Calculated properties

Hafnium replacing titanium in TiAg4Te4 (I-42m, No. 121) (1 of 4 replaced) was studied in r²SCAN, where its unit-cell parameter a equals 6.464 Å, its cell parameter along the c axis equals 12.77 Å, its mean dopant-site bond length (CN = 4) equals 2.767 Å and its ΔV/V (per-atom volumes) equals 0.812 %.
Within MS-PBEl, platinum replacing aluminum in Al2Pd (Fm-3m, No. 225) (1 of 32 replaced) (remark: doubtful: it includes the strain energy of another functional's geometry) is found to have a substitution energy of 0.55 eV.